Simulation summary

GW (G0W0@HSE06) run on SrCaNCl (P63mc) finished: calculated energy band gap = 3.9 eV
vdW-DF2 run on F6NO2V (Cmmm), at 2 GPa finished: calculated energy band gap = 2.8 eV
rVV10 run on AgLiO4Sr2 (P4/mmm), +1.5% uniaxial strain along [001] finished: calculated energy band gap = 0.5 eV
HSE06 run on ordered In0.25Ga0.75Sb0.5As0.5 (Pmm2) (remark: doubtful) finished: calculated energy band gap = 0.3 eV
HSE06 run on BiCsN (C2/m), +2% biaxial strain in the (010) plane (remark: doubtful: it relaxed to a cell whose proportions differ from the given one's by over 8%) finished: calculated energy band gap = 0.0 eV
GW (G0W0@r²SCAN) run on Al5As2Sb3 (R3m), on the lattice of Ga5As2Sb3 finished: calculated energy band gap = 1.4 eV
LDA run on ordered MgS0.5Se0.25Te0.25 (I-42m) finished: calculated energy band gap = 2.1 eV
HSE12 run on Lu2Se3 (P-3m1) finished: calculated energy band gap = 3.0 eV
HSE06 run on Pd3Cu5 (Cmmm), +2.4% uniaxial strain along [001] (remark: doubtful: it relaxed to a cell whose proportions differ from the given one's by over 8%) finished: calculated energy band gap = 0.0 eV
r²SCAN run on RbK3Zn2Se4 (Cm) finished: calculated energy band gap = 2.7 eV
HSE12s run on IrNbTa2 (Fm-3m) finished: calculated energy band gap = 0.0 eV
DD-r²SCANH+SOC run on Ag2AlBO4 (I-4) finished: calculated energy band gap = 3.4 eV
HSE06 run on V5RhGa2 (P-4m2) finished: calculated energy band gap = 0.0 eV
r²SCAN run on SeSiZr3 (Cmcm), +2.4% biaxial strain in the (001) plane, other dimensions held finished: calculated energy band gap = 0.0 eV
HISS run on V4ZnAlC2 (P-6m2), on the lattice of V4AuAlC2 finished: calculated energy band gap = 0.0 eV
DD-RSH-CAM+SOC run on Bi3InS6 (R3m) finished: calculated energy band gap = 0.9 eV
LDA run on GePtSe2Te2 (P-1) finished: calculated energy band gap = 0.0 eV
LDA run on MoAs2 (C2/m), +4.5% uniaxial strain along [001], other dimensions held finished: calculated energy band gap = 0.0 eV; vs experiment: unstrained MoAs2 (C2/m): band gap 0 eV (a metal, no gap)
TASK run on Al2GaP3 (P3m1), -0.8% uniaxial strain along [0001] finished: calculated energy band gap = 2.4 eV
HSE06 run on ordered CdS0.25Te0.75 (P3m1) finished: calculated energy band gap = 1.1 eV
r²SCAN run on infinite-layer CaCuO2, -0.75% uniaxial strain along [110] finished: calculated energy band gap = 0.0 eV; vs experiment: unstrained CaCuO2 (P4/mmm): band gap 1.5 eV
LDA (VWN) run on CuPdPtSn (I-4m2) finished: calculated energy band gap = 0.0 eV
LDA run on Zn2SiO4 (I-42m) finished: calculated energy band gap = 2.6 eV; vs experiment: Zn2SiO4 (willemite, R-3): band gap 5.4 eV
vdW-DF-cx run on ordered Sc0.25In0.25Al0.5N (P-4m2), +1.6% biaxial strain in the (001) plane finished: calculated energy band gap = 2.0 eV